reaction Mo((CH3)3CN)2(CH3NCH2)(N(CH3)2)* → Mo((CH3)3CN)2(N(CH3)2)* + CH3NCH2* on Mo(321); optB88-vdW//rev-vdW-DF2 (remark: this method puts whole depositions too far uphill); ΔE_r (each adsorbed species calculated separately) -1.39 eV
Ru(acac)2(CO)2 adsorbed on Ru(0001) precovered with 12.6 Si per nm², 1.59 nm² cell, acac: acetylacetonate; rev-vdW-DF2 (remark: the surface itself rearranges; an adsorbed state may be short-lived; the layer has a lower arrangement that the search missed; the search may have missed a lower arrangement of the layer); maximum C-C bond length within the adsorbate 1.51 Å; longest Ru–O bond in the adsorbed species 2.07 Å; longest C–O bond in the adsorbed species 1.28 Å; longest Ru–C bond in the adsorbed species 1.87 Å
CH2NH* → CH2N* + H* on Rh(111); RPBE//rev-vdW-DF2 (remark: not checked against measurements); ΔE_r (each adsorbed species calculated separately) -0.14 eV
the aqueous equilibrium [VO(O2)(OH)2]⁻ + H2O2 ⇌ [VO(O2)2(H2O)]⁻ + H2O, ligand, in any protonation state: peroxide; ωB97M-V/SMD//B3LYP-D4 with 12 explicit outer waters (remark: not checked against measurements, and ωB97M-V/SMD's mean absolute error on binding constants is 1.8 log units); log K_eq at 25 °C 9.9; Δ_rG° at 25 °C -56.7 kJ mol⁻¹
isolated O⁰–Au⁰ atom pair, μ < 0 if Au is δ−, lowest-energy electronic solution found; scalar-relativistic r²SCAN; dipole moment with the atoms 1.1 Å apart -1.13 D; dipole moment with the atoms 1.2 Å apart -0.22 D; dipole moment with the atoms 1.3 Å apart 0.62 D; dipole moment with the atoms 1.4 Å apart 1.35 D; dipole moment with the atoms 1.5 Å apart 1.93 D; dipole moment with the atoms 1.6 Å apart 2.37 D
HfZrO4 (space group Cmmm), interstitial Ti; r²SCAN with HSE06 band edges (remark: a lower state may be missing; an unsure finite-size correction; such peaks were too low in GaN); luminescence band maximum for radiative capture of a hole by the defect with charge +3 1.87 eV
gaseous InMe(NiPr2)⁻, singlet, anion of: (diisopropylamido)(methyl)indium; ωB97X-D3(BJ); zero-point vibrational energy (ZPVE) 6.194 eV
a-InGaZnO4 cooled at a rate of 270 × 10¹² K/s, In atom (bonded to 6 O at 2.02 to 2.30 Å), melt-quench model no. 3, without defects; r²SCAN with semicore states (remark: such values missed their lab check, which had only other elements; a learned potential made the glass; the sign means little, as η is near 1); nuclear quadrupole interaction constant C_Q(¹¹⁵In) 313 MHz